With r2SCAN+rVV10, we obtain for C21H25NO6 (P1, no. 1) a modulus of elasticity in shear of 4.7 GPa, a modulus of elasticity of 12.2 GPa, a Poisson's ratio of 0.29, a theoretical density of 1.35 g cm⁻³, an inverse volume compressibility of 8.6 GPa and a universal elastic anisotropy index of 1.6. With r2SCAN, we obtain for Ti3Nb2C4 (C2/m, no. 12) a modulus of elasticity in shear of 149 GPa, a modulus of elasticity of 365 GPa, a Poisson's ratio of 0.23, a theoretical density of 5.98 g cm⁻³, an inverse volume compressibility of 221 GPa and a universal elastic anisotropy index of 0.12.